First-principles data

We ran HISS + one-dimensional multiphonon theory with HSE06 coupling on Ag on a lattice site (Ag_Ge) in germanium-I (spin-polarized, total moment 1 μB at charge state -2 and 0 μB at charge state -3) (remark: such values missed their lab check badly, and real capture can be far faster) and found that its electron-capture cross section of the -2 charge state at 300 K, direct multiphonon process is 2.2e-19 cm².
We ran PBEsol on HSE06 geometries on a vacancy of O next to a vacancy of O in hexagonal La2O3 (space group P-3m1) (charge +1, spin 1/2, on the O site with 6 La at a mean 2.73 Å and the O site with 4 La at a mean 2.39 Å, about Cs symmetry, nucleus: La with 5 O at 2.32 to 2.77 Å, 4.09 Å from the atom with the most spin, mean of 2 alike) and found that its Voronoi atomic spin population ρ is 0.132 electrons.
When a Ga atom (neighbours O at 1.82, 1.82 and 1.89 Å; nearest metal In at 2.81 Å; 1.9 Å from the defect) with the most spin in its sphere at an O vacancy holding one H (charge 0; as H on metal; the missing O was bonded to 2 In, 1 Ga and 1 Zn; nearest metals Zn at 1.9 Å, Ga at 1.9 Å, In at 2.0 Å, In at 2.4 Å and Zn at 3.2 Å) in amorphous InGaZnO4 (cooled at 3 K/ps) is calculated with HSE06 on r²SCAN geometries (remark: a learned potential made the glass; it may ionize in a larger cell; this form is never the stable one in HSE06), the l = 0 component of the spin population in the atom's PAW augmentation sphere is 0.066 electrons, the p component of the local spin magnetization in the PAW sphere is 0.093 electrons and the d-projected spin population within the atomic PAW sphere is 0.016 electrons.
When CH3C(C)C(CH)CH3* on mixed Ru/Si-terminated RuSi(110) (CsCl structure) is calculated with rev-vdW-DF2, the q_Bader(ads) is -1.81 e, the work function change upon adsorption at one adsorbate per 0.97 nm² is -1.04 eV and the highest unscaled harmonic adsorbate frequency ω_max is 3038 1/cm.
When Ag (single atom) / free-standing pristine 1L GaS is calculated with HSE06+rVV10 on r²SCAN+rVV10 geometries (remark: not checked against measurements), the penetration barrier through the sheet from the landing site is 1.21 eV.
When the etch step (*Si)3SiH + H2O(g) → (*Si)2SiH(OH) + *SiH (H2O breaking the Si-Si back bond) on H-terminated Si(111) with one H per top-layer Si atom (A = 1.15 nm² per surface cell) is calculated with ωB97M-V//r²SCAN+rVV10 (remark: not checked against measurements), the adsorption energy before reaction (negative if bound) is -0.12 eV and the reaction energy from the separated reactants to the product is 0.05 eV.
We ran r²SCAN+rVV10 on HexSH adsorbed on amorphous Al2O3 with 7.2 OH per nm² (adsorbed without dissociation, 0.45/nm²) (remark: one small patch, and a learned potential made the glass; the surface is metastable, as it has a lower form) and found that its total Bader charge summed over the adsorbate atoms, net of nuclear charge is 0.03 e and its vacuum energy level shift on adsorption is -0.33 eV.
When the gas-phase dissociative ionization e⁻ + GaMe2(OiPr) → GaMe2⁺ + OiPr + 2 e⁻ is calculated with ωB97M-V//ωB97X-D3(BJ) (remark: not checked against measurements), the thermodynamic threshold energy at 0 K is 10.00 eV.
We ran r²SCAN on N at an interstitial site (N_i) in monoclinic zirconia (charge -1, on the O site with 3 Zr at 2.05 to 2.16 Å, atom: O with 1 N at 1.49 Å and 3 Zr at 2.21 to 2.28 Å, 1.5 Å from the defect) and found that its QTAIM atomic charge of O in the ground state is -0.91 e and its change in O Bader charge relative to the perfect crystal is 0.39 e.
When the gas-phase reaction [Y(NEt2)3]2 → 2 Y(NEt2)3 is calculated with ωB97M-V//PBE0-D3(BJ) (remark: not checked against measurements), the Δ_dissH(298 K) is 222.0 kJ mol⁻¹, the reaction Gibbs energy, ΔrG, at T = 298 K and p = 1 bar is 158 kJ mol⁻¹, the reaction Gibbs energy, ΔrG, at T = 500 K and p = 1 bar is 114 kJ mol⁻¹ and the reaction Gibbs energy, ΔrG, at T = 700 K and p = 1 bar is 71 kJ mol⁻¹.
When the etch step (*CH2)SiF2(CH3) + HF(g) + NH3(g) → *CH3 + NH3(g) + SiF3(CH3)(g) (HF breaking the last Si-C back bond, with NH3 as the proton's relay) on (101)-oriented α-cristobalite SiO2 with 4.9 single surface silanol groups per square nanometer (1.63 nm² slab model) is calculated with r²SCAN+rVV10 (remark: this method missed its lab check on barriers; a higher saddle may lie on the way; the saddle covers only a later part of the step; the saddle covers only part of the step), the Ea,rev (from adsorbed products) is 2.05 eV.
We ran RPBE on the symmetrical Σ5 (210) tilt boundary about [001] in fcc copper (remark: not checked against measurements) and found that its W_sep (work of separation) is 1.99 J m-2.
When Fe single atom on defective free-standing graphene with one C vacancy (transition state for permeation through the layer) is calculated with r²SCAN+rVV10 (remark: the spin state depends on the k-mesh; an electronic state is unsure), the Hirshfeld spin moment of Fe is 1.19 Bohr magnetons and the total magnetisation is 1 Bohr magnetons.
When one extra In atom in amorphous SiC:H containing 42% H (ensemble mean over amorphous models, lowest-energy site in each) is calculated with r²SCAN (remark: not checked against measurements; the glass is a bond-switching model), the (+1/0) charge transition level above the VBM is 1.53 eV.
When the reaction O-H* + Ru(EtCp)2 → O-Ru(EtCp)* + EtCpH (Ru(EtCp)2 = bis(ethylcyclopentadienyl)ruthenium) at a full inhibitor layer of acetic acid (bound by AcOH + OH* → C2H3O2* + H2O; 6.7 per nm²), less one molecule per cell, on amorphous HfO2 with 6.7 OH per nm² (1.19 nm² cell) is calculated with r²SCAN+rVV10 (remark: not checked against measurements; a surface atom is drawn up, over an unknown barrier; one patch of a glass that a learned potential made; other bonds change too), the reaction energy from the separated reactants to the adsorbed products is 1.28 eV and the overall reaction energy, separated reactants to separated products is 2.48 eV.
We ran r²SCAN on Mg-substituted wurtzite ZnO (16.7% cation-site substitution) ((0001) layer biaxially strained by +2%, one Zn40Mg8O48 quasirandom cell, no configurational averaging) (remark: not checked against measurements) and found that its lattice parameter a is 3.306 angstrom and its c-axis lattice constant is 5.075 angstrom.
When the C–C complex (C_Si–C_i) in 4H-silicon carbide (4H polytype, charge -1, Cs symmetry, atom: one of the defect's two C, with 3 C as neighbours) is calculated with r²SCAN, the highest local vibrational mode (LVM) frequency with only this atom allowed to move is 1046 1/cm, the middle principal Einstein frequency of the atom with the rest of the lattice held fixed is 713 1/cm and the Einstein wavenumber along the softest principal axis (all other atoms fixed) is 567 1/cm.
We ran LAK on r²SCAN geometries on an O atom (bonded to 2 In and 1 Ga at 1.83 to 2.24 Å) in amorphous 2:3:1 indium-gallium-zinc oxide (pristine, quenched model 1) (remark: such values missed their lab check; a learned potential made the glass) and found that its NQCC C_Q for ¹⁷O is 4.26 MHz.
When a Zn atom (neighbours O at 1.90, 1.98, 1.98 and 1.99 Å; nearest metal In at 3.01 Å; 2.33 Å from the defect) at interstitial H (charge +1; as a hydroxyl; nearest metals Zn at 2.3 Å, In at 2.6 Å, In at 2.8 Å, Ga at 2.8 Å and Zn at 3.3 Å) in amorphous 1:1:2 indium-gallium-zinc oxide is calculated with r²SCAN ΔSCF (remark: not checked against measurements; a learned potential made the glass; without the cell's charged background, about 0.2 eV higher per unit of positive charge), the Zn 2p XPS binding energy shift vs. the mean over Zn atoms in the defect-free film is 0.45 eV.
When F atom elimination from WFCl upon gas-phase electron capture to leave the WCl⁻ anion is calculated with PBE0-D3(BJ)//ωB97X-D3(BJ) (remark: not checked against measurements; a ground state's spin is unsure), the thermodynamic threshold energy at 0 K is 4.29 eV.
We ran rev-vdW-DF2 on dissociation of adsorbed AlH3(N(CH3)3) into adsorbed AlH2(N(CH3)3) and an adsorbed H atom on the (0001) surface of Co (remark: this method puts whole depositions too far uphill) and found that its ΔE_rxn (species adsorbed separately) is -0.14 eV.
When an O atom (bonded to 2 In, 1 Ga and 1 Zn at 1.91 to 2.51 Å) in amorphous 3:1:1 indium-gallium-zinc oxide (pristine, quenched model 3) is calculated with r²SCAN (remark: such values missed their lab check; a learned potential made the glass), the NQCC C_Q for ¹⁷O is 1.94 MHz and the EFG asymmetry parameter η is 0.39.
When P substituting for Ni at the (110) twin boundary in MnP-type NiSi (2.94 solute atoms per nm²) is calculated with PBEsol + Landauer transport (remark: the same calculation in r2SCAN missed its lab check on pure metals' clean boundaries; may not be converged), the solute-induced increase in specific grain boundary resistance is 1.07 fΩ m², the RA product is 2.22 fΩ m², the mean electron reflectivity is 57.7 % and the Landauer–Büttiker conductance per unit area is 0.2605 ×10¹⁵ S/m².
We ran PBE0-D3(BJ)//ωB97X-D3(BJ) on gaseous CoS⁺ (quintet, cation of: cobalt monosulfide) (remark: the singlet is spin-contaminated, so the true gap may differ much) and found that its relative electronic energy of the singlet (quintet = 0) is 0.58 eV.
We ran transition-state theory on r²SCAN+rVV10 on the reaction Ru(tmm)(CO)3 → Ru(tmm)(CO)2* + CO* (Ru(tmm)(CO)3 = tricarbonyl(trimethylenemethane)ruthenium) at a full inhibitor layer of trimethoxy(propyl)silane (bound by Si(nPr)(OMe)3 → SiC6H15O3* + ½ H2; 1.9 per nm²) on clean ruthenium (0001) surface (in-plane cell area 1.57 nm², pressure of the gas 10 Pa) (remark: not checked against measurements; from a constrained structure, not a true saddle; the inhibitors move aside, over an unknown barrier; the top may be a constrained point on the way into the layer; with estimated vibrations) and found that its lg(A/s⁻¹) for the forward reaction of the adsorbed reactant, T = 250 °C is 12.1 and its common logarithm of the forward reaction rate coefficient (per second, from the adsorbed state) at 250 °C is 1.1.
We ran PBEsol on HSE06 geometries on Al on a lattice site (Al_C) in cubic diamond (carbon) (0 charge state, S = 1/2, near-C3v symmetry) and found that its summed spin population Σρ(Al) is 0.05 electrons and its summed spin population Σρ(C) is 0.95 electrons.
We ran LDA on perovskite SrTiO3 with 1 Hf for Ti in 4 formula units ((110) film at +2% biaxial strain, space group P1, pseudocubic axes a ≤ b) (remark: the same calculation in r2SCAN+rVV10 missed its lab check; for one orientation of the dopants; the cell is polar, so this may be a frozen ferroelectric's response; r2SCAN+rVV10 missed a lab check of how strain shifts anatase's soft mode; omits the quantum motion that keeps real SrTiO3 non-polar) and found that its soft-mode frequency along the a axis is 50 1/cm, its b-axis soft-mode frequency is 95 1/cm, its frequency of the c-polarised soft phonon is 159 1/cm, its relative weight of the soft mode in the phonon part of the permittivity (E ∥ a) is 0.29, its fractional soft-mode contribution to ε_ion along b is 0.17 and its soft-mode fraction of the ionic dielectric tensor component ε_ion,cc is 0.12.
We ran r²SCAN+rVV10 on an AbA BcB-stacked MoSe2 bilayer at 0° twist (out-of-plane pressure of 0.5 GPa, stacking labeled bottom to top, anions in uppercase) (remark: not checked against measurements) and found that its interlayer electron transfer (bottom to top) is 1.71 ×10¹² cm⁻².
We ran r²SCAN on Al0.75Sc0.25N in the flat-layer P6_3/mmc-type hexagonal structure (planarity imposed), 8.33% of cation sites occupied by B (0 GPa, Al32Sc12B4N48 quasirandom supercell, single configuration) (remark: not checked against measurements) and found that its ΔE vs. wurtzite (B4) is 166.4 meV per formula unit.
We ran LC-ωPBE-D3(BJ)/SMD//B3LYP-D4 with no outer waters on the aqueous equilibrium [CoCl3(H2O)3]⁻ + Cl⁻ ⇌ [CoCl4]²⁻ + 3 H2O (remark: the same calculation in ωB97M-V/SMD missed its lab check; the method's mean absolute error on like measurements is 8.8 log units) and found that its log K for binding at 25 °C is 12.5.
When the reaction CCHNC* → CHC* + CN* on Co/Si-terminated CoSi(100) is calculated with harmonic transition-state theory on r²SCAN+rVV10//rev-vdW-DF2 (remark: the same calculation in rev-vdW-DF2 missed its lab check on barriers; the slab's lower magnetic state isn't used), the log10 of the rate constant of the forward reaction in s⁻¹ at 200 °C is 3.5, the log10 of the rate constant of the forward reaction in s⁻¹ at 300 °C is 5.3, the log10 of the rate constant of the forward reaction in s⁻¹ at 400 °C is 6.6 and the log10 of the reverse reaction rate per site in s⁻¹ at unit coverages and 300 °C is 6.2.
When the O–vacancy complex (O_N–Va_B) in c-boron nitride (energetically preferred configuration in each charge state) is calculated with HSE06 (remark: not checked against measurements), the ΔEf (q = -1, EF = E_VBM) at a hydrostatic volume change ΔV/V0 = -1.5% is 37 meV, the ΔEf (q = -1, EF = E_VBM) at a hydrostatic volume change ΔV/V0 = +1.5% is -48 meV, the change in defect formation energy at +2% biaxial strain in the (001) plane, most favorable orientation, charge state -1, Fermi level at the VBM is -381 meV, the formation energy at -1% strain under [110] uniaxial stress relative to the unstrained crystal, charge state -1, energetically most favourable orientation, Fermi level at the valence band maximum is -88 meV and the formation energy at +1% strain under [110] uniaxial stress relative to the unstrained crystal, charge state -1, energetically most favourable orientation, Fermi level at the valence band maximum is -110 meV.